First-principles data

1. orthorhombic Ta$_3$VW$_2$N$_6$ [Pmm2, No. 25], O replacing N (O$_{N}$) (next to 4 Ta and 2 W), 16.7% O: r2SCAN density of states within about 0.4 eV of the Fermi energy 0.463 states/eV per atom
2. orthorhombic MgAl$_3$ [Cmmm, No. 65]: PBE density of states within about 0.4 eV of the Fermi energy 0.344 states/eV per atom
3. orthorhombic Hf$_2$ZrNbO$_8$ [Amm2, No. 38], neutral Nb self-interstitial (Nb$_{i}$), 24-atom cell: PBEsol (remark: doubtful) density of states within about 0.4 eV of the Fermi energy 0.371 states/eV per atom
4. Pd2TeS3 [P21]: r2SCAN density of states within about 0.4 eV of the Fermi energy 0.565 states/eV per atom
5. orthorhombic TiGeSi [F222, No. 22]: r2SCAN density of states within about 0.4 eV of the Fermi energy 0.332 states/eV per atom
6. tetragonal MnFe$_3$CoNi$_{11}$ [P4/mmm, No. 123]: PBEsol density of states within about 0.4 eV of the Fermi energy 0.909 states/eV per atom, spin polarization around the Fermi energy -33.46 %, largest local magnetic moment (spin contribution) 2.860 μ_B
7. monoclinic HfWO$_5$ [Pm, No. 6], under +2% of biaxial strain in the (100) plane (on the ordered crystal's own axes): r2SCAN (remark: doubtful: the average over energy may be far from the value at the Fermi level itself, and can even change the other way) density of states within about 0.4 eV of the Fermi energy 0.028 states/eV per atom
8. hexagonal Nb$_4$VSe$_8$ [P6$_3$/mmc, No. 194], P replacing Se (P$_{Se}$) (3-fold site), 1 in 16: r2SCAN density of states within about 0.4 eV of the Fermi energy 0.345 states/eV per atom, spin polarization around the Fermi energy 15.85 %, net spin magnetic moment per cell 3.702 μ_B, largest local magnetic moment (spin contribution) 1.909 μ_B
9. Nb4C3N [Fmm2]: PBE density of states within about 0.4 eV of the Fermi energy 0.657 states/eV per atom
10. PdTa$_2$S$_3$Se$_3$, 2D form: r2SCAN density of states within about 0.4 eV of the Fermi energy 0.125 states/eV per atom
11. hexagonal TaMoS$_2$Se$_2$ [P$\bar{6}$m2, No. 187]: optB88-vdW density of states within about 0.4 eV of the Fermi energy 0.477 states/eV per atom
12. Co3NiSi8 [I4/mmm], Cu substituting for Ni, 1 in 4: r2SCAN density of states within about 0.4 eV of the Fermi energy 0.220 states/eV per atom